Computed values

Nb3CP2 (P-3m1) | DFT (PBE) | calculated VBM–CBM gap 0.00 eV
InBAl<sub>2</sub>As<sub>4</sub> (Pm) | DFT (LDA) | formation energy -0.15 eV per atom
Pb<sub>2</sub>HfTiO<sub>6</sub> (Amm2) | DFT (LDA) (remark: doubtful: it includes the strain energy of another functional's geometry) | formation energy -2.75 eV per atom
Al2PSb (R3m), at 1 GPa | PBE+D3 (remark: without LO-TO splitting) | maximum zone-center phonon frequency (no LO-TO splitting) 420 cm⁻¹
LaCu<sub>2</sub> (P6/mmm), under an applied pressure of 2 GPa | DFT (PBEsol) | calculated VBM–CBM gap 0.00 eV
Mg<sub>3</sub>CoF<sub>8</sub> (Cmmm), +1% isotropic strain within the (100) plane | DFT (PBEsol) | largest atomic spin magnetic moment 2.686 Bohr magnetons | total energy per atom referenced to zero strain 1.283 meV/atom | mean biaxial stress (tension positive) 2.458 GPa
AgLiTaNbO<sub>6</sub> (R3) | HSE06@PBE | calculated VBM–CBM gap 4.27 eV
ThOs<sub>2</sub>Si<sub>2</sub> (I4/mmm), ε_[001] = +1.5%, uniaxial | DFT (r2SCAN) (remark: without LO-TO splitting) | maximum zone-center phonon frequency (no LO-TO splitting) 394 cm⁻¹
CdZn<sub>5</sub>O<sub>6</sub> (Cm), -3% isotropic strain within the (010) plane | CHGNet 0.3.0+D3(BJ) (machine-learned potential) | atomic volume 12.5 Å³ per atom
GeSc4Te7 (P-3m1) | hybrid DFT (HSE06) | calculated VBM–CBM gap 1.24 eV
InBiSb<sub>4</sub>Se<sub>6</sub>Te<sub>3</sub>, atomically thin sheet, +2.4% in-plane biaxial strain | DFT (PBEsol) | average nearest-neighbour interatomic distance 2.837 angstrom | thickness between the outermost atoms 6.985 angstrom | minimum distance from In to its nearest neighbors 2.718 angstrom | longest In–neighbour distance in the first coordination sphere 2.718 angstrom
Ba<sub>2</sub>GaTaO<sub>6</sub> (P4/mmm) | MACE-MPA-0 (machine-learned potential) | Hill shear modulus 85.43 GPa | VRH Young's modulus 213.2 GPa | elastic constant C<sub>11</sub> 274.6 GPa | elastic constant C<sub>12</sub> 92.59 GPa | elastic constant C<sub>13</sub> 93.40 GPa | elastic constant C<sub>33</sub> 181.8 GPa
WMoS4 (P-3m1), -3% biaxial strain in the (0001) plane | CHGNet 0.3.0+D3(BJ) (machine-learned potential) | total energy per atom referenced to zero strain 23.73 meV/atom | mean biaxial stress (tension positive) -7.226 GPa
AgCuPdSn (F-43m) | DFT (PBEsol) | atomic volume 15.9 Å³ per atom
NbWS4, sheet, +2.4% biaxial strain in its plane | DFT (PBE) | average nearest-neighbour interatomic distance 2.446 angstrom | thickness between the outermost atoms 3.083 angstrom | minimum distance from Nb to its nearest neighbors 2.477 angstrom | longest Nb–neighbour distance in the first coordination sphere 2.512 angstrom
CaPbTi2O6 (I-42m) | DFT (PBEsol) (remark: doubtful: it includes the strain energy of another functional's geometry) | formation energy -2.76 eV per atom